First-principles data

Al4AsSb3 (space group P-43m), sulfur-on-antimony substitution (S_Sb), chemically ordered alloy | r²SCAN+rVV10 | Bader charge of the S atom (defect charge +1) -1.66 e